Computed values

amorphous HfO<sub>2</sub> with 6.7 OH/nm², reaction [C2H5O]* + Hf(MeCp)2Me(OMe) → Me* + [C2H5O]Hf(MeCp)2(OMe) (Hf(MeCp)2Me(OMe) = methoxo(methyl)bis(methylcyclopentadienyl)hafnium) at a full inhibitor layer of ethanol (bound by EtOH + OH* → C2H5O* + H2O; 5.9 per nm²), A = 1.19 nm², P = 10 Pa
functional: transition-state theory on r2SCAN+rVV10
remark: not checked against measurements; a higher saddle may lie on the way; one patch of a glass that a learned potential made; with estimated vibrations
log10 of the prefactor of the reaction from the adsorbed state in s⁻¹ (250 °C): 10.8
log10 of the rate constant of the reaction from the adsorbed state in s⁻¹ (250 °C): -23.5

clean W(110), reaction [C4H10Si]H* + Hf(NMe2)4 → [C4H10Si]Hf(NMe2)3* + HNMe2 (Hf(NMe2)4 = tetrakis(dimethylamido)hafnium) at a full inhibitor layer of butylsilane (bound by SiH3(nBu) → SiC4H11* + ½ H2; 4.7 per nm²), A = 1.48 nm², P = 10 Pa
functional: transition-state theory on r2SCAN+rVV10
remark: not checked against measurements; from a constrained structure, not a true saddle; with estimated vibrations
log10 of the prefactor of the reaction from the adsorbed state in s⁻¹ (250 °C): 8.5
log10 of the rate constant of the reaction from the adsorbed state in s⁻¹ (250 °C): -37.8

bare Cu(111), reaction Ru(acac)2(CO)2 → Ru(acac)(CO)2* + acac* (Ru(acac)2(CO)2 = bis(acetylacetonato)dicarbonylruthenium) at a full inhibitor layer of aniline (bound by aniline → C6H6N* + ½ H2; 5.4 per nm²), less one molecule per cell,, 1.48 nm² cell, gas at 10 Pa
functional: transition-state theory on r2SCAN+rVV10
remark: not checked against measurements; a higher saddle may lie on the way; a surface atom is drawn up, over an unknown barrier; an unconfirmed saddle; the inhibitors move aside, over an unknown barrier; with estimated vibrations
log10 of the prefactor of the reaction from the adsorbed state in s⁻¹ (250 °C): 12.8
log10 of the rate constant of the reaction from the adsorbed state in s⁻¹ (250 °C): -11.4

O-terminated TiN(111) with 1 ML O on the sites of the next N layer and H on 1/3 of the O atoms, reaction CoCp(CO)2 → Co(C5H5)(CO)* + CO (CoCp(CO)2 = dicarbonyl(cyclopentadienyl)cobalt), A = 0.93 nm², P = 10 Pa
functional: transition-state theory on r2SCAN+rVV10
remark: this method missed its lab check on sticking probabilities; a lower path may exist; a structure isn't fully relaxed; with estimated vibrations
log10 of the prefactor of the reaction from the adsorbed state in s⁻¹ (250 °C): 13.0
log10 of the rate constant of the reaction from the adsorbed state in s⁻¹ (250 °C): -5.3